Calculated properties

BaWO4 [P6_222] was studied in r²SCAN, where its enthalpy of formation equals -2.80 eV/atom. When BaWO4 (I41/a) is measured, the formation enthalpy is -407.7 kcal/mol, or -2.947 eV/atom (298 K).
TiRhGe [F-43m] was studied in r²SCAN, where its enthalpy of formation equals -0.70 eV/atom.